{"formula": "FeNbBr6", "sg": "C2/m", "xc": "r2SCAN+U", "remark": "the magnetic order is undecided", "net spin moment [μB per atom]": 0.6}
{"formula": "ZrLiRbF6", "sg": "Cmcm", "xc": "DFT (r2SCAN)", "mass per unit volume [g/cm^3]": 3.55, "ΔE vs. competing phases [meV per atom]": 69, "crystal binding energy relative to isolated atoms [eV/atom]": 5.10}
{"formula": "VLiO2", "sg": "I4_1/a", "xc": "hybrid DFT (HSE06)", "volume per atom [Å³/atom]": 9}
{"formula": "CoTlRb2Cl6", "sg": "Fm-3m", "case": "spin polarization neglected", "xc": "r2SCAN+rVV10", "volume per atom [Å³/atom]": 27}
{"formula": "Hg2HfI6", "sg": "R-3", "xc": "DFT (PBE)", "formation energy per atom [eV/atom]": -0.6}
{"formula": "AlBeF5", "sg": "P4/n", "xc": "DFT (r2SCAN)", "mass per unit volume [g/cm^3]": 3.15, "ΔE vs. competing phases [meV per atom]": 17, "crystal binding energy relative to isolated atoms [eV/atom]": 5.38}
{"formula": "ordered Hf0.5Zr0.5Ni2Si2", "sg": "P4/mmm", "xc": "DFT (r2SCAN)", "volume per atom [Å³/atom]": 13}
{"formula": "lithium thiogallate", "sg": "I-42d", "xc": "DFT (PBEsol)", "formation energy per atom [eV/atom]": -1.0}